First-principles data

| Compound | Case | Functional | Remark | Mo-O bond distance [Å] | Shortest Mo–Mo bond length [Å] | Longest Mo–Mo bond length [Å] | Surface–adsorbate Mo–Cl bond length [Å] |
|---|---|---|---|---|---|---|---|
| O-covered Mo(110) (0.50 ML, threefold sites, 2×1) | surface Mo atom (bonded to O and 10 Mo, and to Cl of the adsorbate; 1.1 Å below the adsorbate-free surface's top heavy atom; one of 3 alike) beside intact adsorbed TiCl4, surface concentration Γ = 0.89 nm⁻² | r2SCAN+rVV10 | partly dissociated, with a bond stretched by over 18%; at best metastable, as a reacted form is lower | 2.15 | 2.63 | 3.20 | 2.60 |